DFT results

Q: What does GGA-PBEsol give for gadolinium oxide fluoride (space group No. 166)?
A: The largest atomic spin magnetic moment is 6.864 Bohr magnetons.

Q: What does LDA give for Ti2SSeTe2 (space group P3m1)?
A: The N(E) within ~0.2 eV of E_F is 0.464 states/eV per atom.